First-principles data

With DFT (PBEsol), we obtain for Cd5 S3 Se2 (R3m, No. 160) (at 4 GPa) a hole mass (harmonic mean over directions) of 0.229 m_e.
With DFT (PBE), we obtain for Ge2 O7 Sc2 (C2/c, No. 15) (remark: doubtful) a hole mass (harmonic mean over directions) of 3.821 m_e.